Compound & Space group & Case & Method & Remark & Result \\
\hline
[WOF3(OH)(H2O)] species in an aqueous medium & - & octahedral, singlet & ωB97M-V/SMD//B3LYP-D4 with 12 explicit outer waters & - & combined IAO charge of all outer-sphere H2O molecules 0.31 e \\
Mo_3 cluster on the clean TiN(100) surface & - & lowest form found, unreacted with the surface & RPBE & the same calculation in r2SCAN+rVV10 missed its lab check & energy gain per atom on clustering of isolated adatoms (positive if clustering is favorable) 1.54 eV; energy cost of splitting off one atom as an isolated adatom 2.05 eV; E_f/atom, referenced to the bulk metal 2.42 eV; E_bind per atom, free-atom reference (positive = stable) 3.23 eV \\
clean (110) surface of molybdenum & - & reaction Mo(MeCp)(CO)2(NO) → Mo(MeCp)(CO)2(NO)* (between the inhibitors; Mo(MeCp)(CO)2(NO) = dicarbonyl(methylcyclopentadienyl)(nitrosyl)molybdenum) at a full inhibitor layer of (dimethylamino)trimethylsilane (bound by SiMe3(NMe2) → SiC5H14N* + ½ H2; 2.0 per nm²), 1.54 nm² cell & rev-vdW-DF2//r2SCAN+rVV10 & not checked against measurements; the inhibitors move aside, over an unknown barrier & final-state energy with products adsorbed, relative to reactants at infinite separation -5.08 eV \\
clean (0001) surface of ruthenium & - & reaction HfCp(NMe2)3 → C11H22HfN3* + H* (by C-H scission; HfCp(NMe2)3 = (cyclopentadienyl)tris(dimethylamido)hafnium) at a full inhibitor layer of 1,3-dimethylimidazol-2-ylidene (bound by IMe → C5H7N2* + ½ H2; 3.8 per nm²), less one molecule per cell,, 1.57 nm² cell, gas at 10 Pa & transition-state theory on rev-vdW-DF2//r2SCAN+rVV10 & not checked against measurements; with estimated vibrations & Arrhenius activation energy of the surface reaction starting from the adsorbed state at 250 °C 1.35 eV; log10(k/s⁻¹) from the adsorbed state at 250 °C -4.7; lg of the reactive collision probability at the surface at 250 °C -15.7 \\
near-interface trivalent silicon (two N back bonds, one O back bond), Si4O5N2 on Si(001) & - & 1.9 Å into the amorphous Si4O5N2 from interface 1, total charge 0, reaction: Si• + H2O → Si-OH + H & LC-ωPBE & one path at one site in one model; an end point may not be fully relaxed; not checked against measurements & energy change from the isolated neutral dangling bond and gaseous H2O to the final state -0.38 eV \\
wz-AlN with a cation-site In concentration of 25% & - & stress-free, one quasi-random Al36In12N48 cell & HSE06 hybrid DFT & - & basal-plane static dielectric constant at fixed strain 8.61; ε33^S (static) 10.00 \\
amorphous Al2O3 film surface with an areal OH density of 7.2/nm² & - & MoO2Cl2 adsorbed on a full inhibitor layer of benzotriazole (bound by benzotriazole + OH* → C6H4N3* + H2O; 3.6 per nm²), 1.11 nm² cell & transition-state theory on HSE06-D3(BJ)//r2SCAN+rVV10 & not checked against measurements; one patch of a glass that a learned potential made; the slab has a lower form; with estimated vibrations & log10(k_des/s⁻¹) for molecular desorption at 250 °C 12.0; log10(k_des/s⁻¹) for molecular desorption at 400 °C 13.0 \\
isolated neutral Cu–Se diatomic system & - & lowest electronic state found, relative to the separate atoms & scalar-relativistic LDA & not checked against measurements & energy relative to the separated atoms at R = 2 Å -3.540 eV \\
Ir(111) surface with a 1/4 ML (2×2) oxygen overlayer in fcc hollow sites & - & surface O atom (bonded to Ir, and to C of the adsorbate; 0.8 Å above the adsorbate-free surface's top heavy atom) beside intact adsorbed CF3COOH, coverage 0.98 per nm² & r2SCAN+rVV10 & at best metastable, as a reacted form is lower; a bond of the surface opens & length of the O–Ir bond 2.03 angstrom; r(O_surf–C_ads) 1.32 angstrom \\
the reaction I2* → 2 I* on Al-terminated Al3Ti(110) & - & - & r2SCAN+rVV10//rev-vdW-DF2 & the same calculation in rev-vdW-DF2 missed its lab check; no saddle, as the path falls straight to the products; a reactant or product has no intact minimum & Ea,app along the proposed path (gas-phase reactant as reference) -2.84 eV \\
Al_5/α-cristobalite SiO2(101), F coverage 4.9 per nm² & - & lowest form found, unreacted with the surface & DFT (PBEsol) & the same calculation in r2SCAN+rVV10 missed its lab check; rests on an intact structure that is metastable against reacting with the surface; the flat form isn't level & energy gain per atom on clustering of isolated adatoms (positive if clustering is favorable) 1.82 eV; energy cost of splitting off one atom as an isolated adatom 2.69 eV; E_f/atom, referenced to the bulk metal 1.83 eV; E_bind per atom, free-atom reference (positive = stable) 1.98 eV; splitting energy into 3-atom + 2-atom adsorbed clusters 3.41 eV \\
Al(acac)(CH3)2 adsorbed on Al-terminated RuAl(100) & - & acac: acetylacetonate & rev-vdW-DF2 & - & d_min(C–Al), adsorbate C to surface Al 2.19 angstrom; d_min(O–Al), adsorbate O to surface Al 1.92 angstrom; longest Al–C bond in the adsorbed species 1.98 angstrom; d_max(C-C) within the adsorbate 1.52 angstrom; longest Al–O bond in the adsorbed species 1.89 angstrom; longest C–O bond in the adsorbed species 1.48 angstrom \\
ZrHfO4 & Pc & Ga_Hf defect, polar orthorhombic phase, Hf and Zr in alternate (001) planes, charge +1, spin 1, about C1 symmetry, nucleus: O with 1 Hf at 2.05 Å and 2 Zr at 2.05 to 2.17 Å, 2.77 Å from the atom with the most spin & HSE06 hybrid DFT & a lower, rearranged state exists & l = 1 component of the spin population in the atom's PAW sphere 0.030 electrons \\
Si-I & - & Y_i defect, charge +1, spin 1, about C3v symmetry, nucleus: Si with 4 Si at 2.35 to 2.36 Å, 5.99 Å from the atom with the most spin, mean of 3 alike & DD-PBE0 on HSE06 geometries & the ground state is unsure & Voronoi atomic spin population ρ 0.007 electrons \\
clean (110) surface of tungsten & - & reaction Mo(NtBu)2(NMe2)2 → Mo(NtBu)2(NMe2)* + NMe2* (Mo(NtBu)2(NMe2)2 = bis(tert-butylimido)bis(dimethylamido)molybdenum) at a full inhibitor layer of butanethiol (bound by BuSH → C4H9* + S* + ½ H2; 2.7 per nm²), 1.48 nm² cell, gas at 10 Pa & transition-state theory on optB88-vdW//r2SCAN+rVV10 & not checked against measurements; an unconfirmed saddle; the inhibitors move aside, over an unknown barrier; the product can fall back, so it assumes a further step that takes 1 s; with estimated vibrations & log10(net TOF / s⁻¹) at 150 °C, without competing reactions -14.9; log10(net TOF / s⁻¹) at 250 °C, without competing reactions -15.9; log10(net TOF / s⁻¹) at 350 °C, without competing reactions -16.4 \\
vacant O site in amorphous In–Ga–Zn oxide (In:Ga:Zn = 1:1:2) & - & 162-atom sample no. 2 & HSE06 hybrid DFT & a learned potential made the glass; not checked against measurements; the RPA puts such levels lower in energy & CTL (+2/0) depth from the CBM, most stable site at each charge -0.19 eV \\
surface-bound NH3 on the Al-terminated (001) plane of theta-phase CuAl2 & - & 1.46 nm² cell & harmonic free energies on RPBE//rev-vdW-DF2 & not checked against measurements; rough, and ignores reactions & equilibrium coverage at 200 °C and 10 Pa NH3 0.0 per nm²; equilibrium coverage at 300 °C and 10 Pa NH3 0.0 per nm²; equilibrium coverage at 400 °C and 10 Pa NH3 0.0 per nm² \\
C & Fd-3m & V_C defect, charge -2, spin 1, about C3v symmetry, nucleus: C with 4 C at 1.54 to 1.55 Å, 2.45 Å from the atom with the most spin, mean of 6 alike & r2SCAN on HSE06 geometries & in a test radical the isotropic part was over 25% off the all-electron value & A_iso(¹³C) 16.3 MHz; anisotropic ¹³C HFC A_aniso (A∥ = A_iso + 2A_aniso) 1.96 MHz \\
pristine (111) facet of Au & - & ordered monolayer of the phosphonic acid C12H27O3P (R-PO(OH)2 → RPO3* + H2, R = dodecyl), 4.58 molecules per nm², 1 per cell & optB88-vdW on rev-vdW-DF2 geometries & not checked against measurements; noisy by about 0.05 eV; without the herringbone reconstruction & Φ_bare 5.46 eV \\
(110)-oriented surface of orthorhombic Pca21 ZrO2 & - & polar axis c, with water at a chemical potential of -1.0 eV from a free molecule's energy at 0 K, lowest termination found & r2SCAN+rVV10 & not checked against measurements & water coverage 8.1 H2O per nm² \\
zinc-blende GeSi & F-43m & interstitial H & DD-RSH-CAM & - & nearest-neighbour H–Si distance, charge state +1 1.55 angstrom; nearest-neighbour H–Si distance, charge state -1 1.62 angstrom \\
Si substituting for Al at the Σ3 (111)[1-10] symmetric tilt grain boundary in CsCl-type RhAl & - & substituting on the most compressed Al site, one solute atom per 0.61 nm² & r2SCAN meta-GGA & not checked against measurements & E_seg vs. substitutional solute in bulk RhAl (E_seg < 0: segregation favored) -0.12 eV \\
bare C54-TiSi2(001) & - & reacted SiHMe3 (split into C3H9Si (on Si and Ti) and H (on Si and Ti)), coverage 0.64 per nm² & r2SCAN on r2SCAN+rVV10 geometries & the thin slab distorts; the surface is metastable, as it has a lower form; other products may be lower & post-adsorption work function φ 3.46 eV \\
shorted FeCAP made of (001)-oriented Pca21 Hf0.5Zr0.5O2 and Mo(110) electrodes & - & 8 cation planes thick, ordered alloy, bcc Mo strained to fit the film, abrupt single-domain model, polarization counted from cubic fluorite, with 1/2 O removed and 1/2 F added for each outermost cation at its top interface, polarized away from the top interface, at the interface that the polarization points away from & r2SCAN+rVV10 & not checked against measurements & number of contacts per unit area between film Hf and electrode Mo atoms 12.6 per nm²; closest Hf(film)···Mo(electrode) contact 3.06 angstrom; average Hf(film)–Mo(electrode) bond length 3.46 angstrom; number of contacts per unit area between film Zr and electrode Mo atoms 12.6 per nm²; closest Zr(film)···Mo(electrode) contact 3.10 angstrom; average Zr(film)–Mo(electrode) bond length 3.43 angstrom \\